At the DFT (r2SCAN) level, Si substituting for Ga (SiGa) in CuAu-I ordered In0.5Ga0.5As (net charge +1 e, In/Ga ordering on alternate (001) planes, unlike the near-random real alloy) (remark: such values missed their lab check; one k-point can split like atoms by about 0.3 eV) shows a mean initial-state As 3d binding energy shift of 4 atoms at 2.4 Å from the defect centre, relative to the pristine crystal of 0.52 eV.